Calculated properties

Calculations on the neutral V_In defect (site 2 of 3) in trigonal ordered In0.75Ga0.25N [P3m1, #156] (cell size N_atoms = 32) with GGA-PBEsol yield a net μ_spin per cell of 2.932 Bohr magnetons and a largest on-site spin moment of 0.465 Bohr magnetons.
With r²SCAN, we obtain for BaWO4 [C2/c] a length of lattice vector a of 7.994 Å, a lattice parameter b of 12.66 Å and a c-axis lattice parameter of 5.653 Å.
With GGA-PBEsol, we obtain for the neutral V_O defect (6-fold site) in tetragonal strontium gallium tantalate [I4/m, #87] (cell size N_atoms = 30) a mean outward relaxation of the nearest neighbours around the defect of -0.230 Å and a largest host-atom relaxation distance of 0.489 Å.
With GGA-PBE, we obtain for AlInB4N6 [Cm] a mean atomic volume of 9.9 Å³ per atom.
With GGA-PBE, we obtain for Ga12Te9Se2S [P31m] (remark: doubtful: it includes the strain energy of another functional's geometry) a formation enthalpy of -0.39 eV atom⁻¹.
With GGA-PBEsol, we obtain for the tetragonal MoNi(110) surface [P4/nmm, #129] (thickness t = 11.1 Å) a density of electronic states g(E) within roughly 0.2 eV on either side of the Fermi level of 1.299 states/eV per atom.
Calculations on Al5AsP2Sb2 [P1] with DFT-LDA (remark: doubtful: it includes the strain energy of another functional's geometry) yield a formation energy referenced to the C2 phases of Al5As3Sb2 and Al5P3Sb2 of 0.715 meV/atom.
With PET-MAD-S 1.6+D3(BJ) (machine-learned potential), we obtain for the (100) surface of GaB2As3 [Imm2] (3.6 Å film) an E_surf of 0.93 J m-2.
Calculations on A15 Ti3Au with GGA-PBEsol yield a density of electronic states g(E) within roughly 0.4 eV on either side of the Fermi level of 1.090 states/eV per atom.
Calculations on Al5Sb3PAs [P1] with HSE06@PBE yield a computed energy band gap of 1.80 eV.
Calculations on a neutral Co vacancy (next to 4 Co, 4 Cu and 4 Fe) in Fe2Co3Cu3 [P4mm] (32-atom cell, from the pure elements) with r²SCAN (remark: doubtful: it includes the strain energy of another functional's geometry) yield an energy of formation of 1.10 eV.
With GGA-PBE, we obtain for InGaN2 [C2/m] a bulk elastic modulus of 177 GPa.
With r2SCAN+D4, we obtain for the trigonal ordered In0.5Ga0.5As(11-20) surface [P3m1, #156] (thickness t = 6.3 Å) (remark: doubtful: it includes the strain energy of another functional's geometry) an E_surf of 0.65 J m-2.
Calculations on the gallium(III) arsenide(110) surface (thickness t = 22.4 Å) with GGA-PBE yield an ionization energy of 4.90 eV. When the (110) surface of GaAs (F-43m) is measured, the ionisation energy is 5.5 eV (zinc blende, single crystal, (110) face, cleaved in UHV).
Calculations on tetragonal ordered AlP0.4As0.6 [I-4m2, #119] with GGA-PBEsol yield a formation enthalpy of -0.48 eV atom⁻¹.
With DFT-LDA, we obtain for the (110) surface of chalcopyrite NaPN2 [I-42d] (10.5 Å film) an ionization energy of 5.50 eV.
Calculations on orthorhombic ordered Zr0.25Ti0.75Si2 [Amm2, #38] with r²SCAN yield a length of lattice vector a of 7.178 Å, a lattice parameter b of 3.574 Å and a c-axis lattice parameter of 13.89 Å.
Calculations on tetragonal ordered InAs0.5P0.5 [P-4m2, #115] with MACE-MPA-0 (machine-learned potential) yield a highest phonon frequency at q = 0 for the cell used in the calculation of 299.9 cm⁻¹ and a formation energy referenced to the F-43m phases of InP and InAs of 0.136 meV/atom.
Calculations on Sn2Si9Ge [Fmm2] with r²SCAN yield a crystallographic density Dx of 3.284 g/cm³, an average nearest-neighbor distance ⟨dNN⟩ of 2.400 Å, a length of lattice vector a of 9.584 Å, a lattice parameter b of 11.95 Å, a c-axis lattice parameter of 9.944 Å and a mean Sn–neighbor distance (4 nearest neighbors) of 2.582 Å.
Calculations on the hexagonal ordered Sn0.5Ge0.5(0001) surface [P-6m2, #187] (21.1 Å slab, dangling bonds saturated with H) with DFT-LDA yield a slab thickness between the outermost non-H nuclei of 18.19 Å and a minimum interatomic distance excluding H atoms of 2.452 Å.
With r²SCAN, we obtain for the (11-20) surface of Hg2Zn3S4Se [R3m] (4.0 Å film) an electron affinity of 3.77 eV.
Calculations on the orthorhombic manganese selenite(100) surface [Pnma, #62] (thickness t = 9.0 Å) with PET-OMat-S (machine-learned potential) (remark: not the ground state) yield an E_surf of 0.49 J m-2.
With PET-OMat-S (machine-learned potential), we obtain for the neutral V_La defect in tetragonal lanthanum copper oxyselenide [P4/nmm, #129] (pure-element reservoirs, 32-atom supercell) an energy of formation of 7.94 eV.
Calculations on orthorhombic PdNiSi2 [Pmn21, #31] with GGA-PBE (remark: doubtful: it includes the strain energy of another functional's geometry) yield a formation enthalpy of -0.43 eV atom⁻¹.